Calculated properties

formula	space group	case	measured	functional	remark	result
hexagonal Mg2In2O5	P6_3/mmc	-	-	MACE-MPA-0 (machine-learned potential)	-	volume 13.4 A^3/atom
orthorhombic In3Sb	Pmm2	-2.4% (100) biaxial strain	-	LDA	-	average in-plane normal stress (+ tensile, − compressive) -2.413 GPa
trigonal PtCuSn2	P-3m1	-	-	PBEsol+SOC	-	DOS near EF (about ±0.2 eV) 0.401 states/eV per atom; average Fermi velocity 8.489 10⁵ m/s
monoclinic LuInGa2O6	Cm	-	-	WC	-	conduction-band effective mass 0.24 m₀
CsRbPb2Br6	P4/mmm	-	-	vdW-DF-cx	-	orientationally averaged effective hole mass (harmonic average) 0.173 m₀
cubic K3Sb	Fm-3m	under 2 GPa	-	r²SCAN	doubtful	orientationally averaged effective hole mass (harmonic average) 1.027 m₀
tetragonal Pb2GaSbO6	P4/mmm	-	-	HSE06@PBE	-	calculated band gap Eg 1.86 eV
orthorhombic Cd2SeSO8	Amm2	-	-	MACE-MPA-0 (machine-learned potential)	-	K0 51 GPa
WMoS4	-	atomically thin sheet, uniaxial Δa/a0 = +3.2%, with a the shortest lattice vector	-	GGA-PBEsol	-	E_strain 11.66 meV/atom; uniaxial membrane stress (negative in compression) 3.929 N/m
tetragonal MgCu2	I4/mmm	-	-	GGA-PBE	-	DOS near EF (about ±0.2 eV) 0.315 states/eV per atom; average Fermi velocity 10.52 10⁵ m/s
rhombohedral Yb2RbTlS2Se2	R3m	-	-	GGA-PBEsol	-	volume 26.3 A^3/atom
hexagonal SnGe3	P6_3mc	under uniaxial strain of -1.5% in the [0001] direction	-	PET-OMat-S (machine-learned potential)	-	volume 26.8 A^3/atom
orthorhombic SnGe3O8	Pmmm	-	-	GGA-PBE	-	a 2.997 Å; b 6.458 Å; lattice constant c 6.508 Å; density ρ 6.124 g/cm^3; average nearest-neighbor distance ⟨dNN⟩ 1.928 Å
orthorhombic Zr3NbTi4Si8	Pmm2	-	-	GGA-PBEsol	doubtful: it includes the strain energy of another functional's geometry	E_f -0.57 eV per atom
trigonal Hf2TaSe6	P-3m1	-	-	rev-vdW-DF2	-	volume 23.7 A^3/atom
ceria (CeO2)	Fm-3m	+1.5% (111) biaxial strain	unstrained CeO2 (Fm-3m): band gap 3.2 eV (bulk)	PBEsol+SOC	-	calculated band gap Eg 1.87 eV